Calculated properties

Q: What does HSE06 on r²SCAN geometries give for a Zn atom (bonded to 4 O at 1.96 to 2.02 Å) in a-In-Zn-O (cation ratio In:Zn = 1:3) (defect-free, melt-quenched sample 4) (remark: such values missed their lab check; a learned potential made the glass)?
A: The ⁶⁷Zn quadrupole coupling C_Q (eQV_zz/h) is 11.8 MHz.

Task: estimate the r²SCAN with semicore states result for a Zn atom (bonded to 3 O at 1.86 to 1.88 Å) in low-density non-crystalline InGaZnO₄ (mass density 5.24 g/cm³) (defect-free, melt-quenched sample 5) (remark: such values missed their lab check; a learned potential made the glass).
Answer: ⁶⁷Zn quadrupole coupling C_Q (eQV_zz/h) 58.4 MHz

Task: estimate the HSE06 on r²SCAN geometries result for a Zn atom (bonded to 4 O; 3.45 Å from the defect) at an O vacancy (charge 0; the missing O was bonded to 1 Ga and 3 Zn; nearest metals Zn at 1.5 Å, Ga at 1.6 Å, Zn at 2.2 Å, Zn at 2.6 Å and Zn at 2.8 Å) in amorphous In-Ga-Zn-O (In:Ga:Zn = 1:1:4) (remark: such values missed their lab check; a learned potential made the glass; includes a lasting rearrangement of the glass).
Answer: ⁶⁷Zn quadrupole coupling C_Q (eQV_zz/h) 15.3 MHz

Task: estimate the r²SCAN result for a Zn atom (bonded to 4 O; to 3 O without the defect; 3.69 Å from the defect) at interstitial H (charge -1; as H on metal; nearest metals Zn at 1.7 Å, Zn at 1.8 Å, Ga at 2.2 Å, Zn at 2.9 Å and Zn at 3.1 Å) in amorphous In-Ga-Zn oxide (In:Ga:Zn = 1:1:2) (remark: such values missed their lab check; a learned potential made the glass; usually not the lowest form at this charge; includes a lasting rearrangement of the glass).
Answer: ⁶⁷Zn quadrupole coupling C_Q (eQV_zz/h) -22.0 MHz and asymmetry parameter η of the electric field gradient tensor 0.34

Q: What does HSE06 on r²SCAN geometries give for a Zn atom (bonded to 4 O at 1.97 to 1.99 Å) in amorphous In-Ga-Zn oxide (In:Ga:Zn = 1:3:6) (defect-free, quenched sample 4) (remark: such values missed their lab check; a learned potential made the glass)?
A: The ⁶⁷Zn quadrupole coupling C_Q (eQV_zz/h) is -10.0 MHz.